{"formula": "Si-site vacancy near SiO₂ on Si(001), model #3", "case": "site bonded to 2 O + 2 Si, 0.6 Å into Si from interface 2", "xc": "HSE06", "remark": "one site in one model; one charge is only metastable; includes a wider rearrangement of the stack; not converged with the cell's size; this method missed its lab check; includes rebonding", "charge transition level above the Si VBM for +2 → +1, at the fixed geometry of the initial charge state [eV]": 0.38, "E_rel (q: +2 → +1, after the vertical transition) [eV]": 1.46, "mass-weighted structural difference between the equilibrium geometries in charge states +2 and +1 [amu^½ Å]": 29.0}